When Cd3BeS4 (P-43m, cubic) is calculated with DFT-PBEsol, the low-frequency dielectric constant is 9.
When Ni4PdCo (Cmmm, orthorhombic) is calculated with r2SCAN+rVV10, the magnetic moment is 0.9 μB per atom.
We ran hybrid DFT (HSE06) on In2AuTi (P4/mmm, tetragonal) (remark: without LO-TO splitting) and found that its highest phonon wavenumber at q = 0 (without LO–TO splitting) is 230 cm^-1.
We ran RPA@r2SCAN on InK2H5 (P4/mmm, tetragonal) and found that its formation energy per atom is -0.1 eV per atom.
We ran PET-OMAD-S (machine-learned potential) on LaKSeTe (R3m, rhombohedral) and found that its elastic stiffness coefficient c44 is 16.22 GPa, its Poisson's ratio from the Hill-averaged bulk and shear moduli is 0.311, its longitudinal sound speed in the polycrystalline material is 3.120 km s⁻¹, its shear sound speed (polycrystalline) is 1.633 km s⁻¹ and its elastic Debye temperature θD is 167.2 K.
We ran DFT-PBEsol on Ga2NiPtCa (I-4m2, tetragonal) and found that its minimum optical phonon frequency ω_min at the Γ point (imaginary modes negative) is 101.7 cm^-1, its basal-plane ρe-ph at room temperature is 22.39 micro-ohm cm, its phonon contribution to the c-axis resistivity at room temperature is 13.85 micro-ohm cm, its λep is 0.314 and its electron mean free path λ (300 K) is 8.012 nm.
We ran BEEF-vdW on VNbTaN3 (P-6, hexagonal) and found that its formation energy per atom is -1.0 eV per atom.
When ScAlCO (P63mc) (-0.8% uniaxial strain along [1-100]) is calculated with DFT (r2SCAN), the minimum optical phonon frequency ω_min at the Γ point (imaginary modes negative) is 129.4 cm^-1, the orientation-averaged phonon thermal conductivity at room temperature is 29.21 W m⁻¹ K⁻¹, the in-plane (⊥ c) lattice thermal conductivity at room temperature is 31.00 W m⁻¹ K⁻¹, the c-axis lattice thermal conductivity at room temperature is 25.63 W m⁻¹ K⁻¹ and the Tr(κL)/3 at room temperature with zero isotopic mass variance is 29.23 W m⁻¹ K⁻¹.
We ran DFT-PBEsol on Ag2PtNiO4 (P2/m, monoclinic) (-1.5% strain applied along the [010] axis) and found that its average volume per atom is 13 Å³/atom.
We ran OFR2 on CuNaFrPo2 (I-4m2, tetragonal) and found that its average DOS within approximately ±0.2 eV of the Fermi level is 0.625 states/eV per atom.
We ran SevenNet-l3i5 (machine-learned potential) on VCsS2 (C2/c, monoclinic) and found that its average volume per atom is 32 Å³/atom.
When VMoSi2 (P2/m, monoclinic) is calculated with DFT (r2SCAN), the average DOS within approximately ±0.2 eV of the Fermi level is 0.650 states/eV per atom and the mean magnitude of the group velocity on the Fermi surface is 5.465 10⁵ m/s.